Calculated properties

Compound	System	Method	Remark	Chemical shift ΔEb of the oxygen 1s binding energy relative to oxygen bonded to ruthenium in RuO4 vapour [eV]
clean monoclinic HfO2(001) surface	O atom (bonded to Ru, and to 2 Hf of the surface; one of 2 alike) of intact adsorbed RuO4, coverage 0.95 per nm²	HSE06 ΔSCF on r2SCAN+rVV10 geometries	not checked against measurements; the surface is metastable, as it has a lower form; a bond of the surface opens	-2.78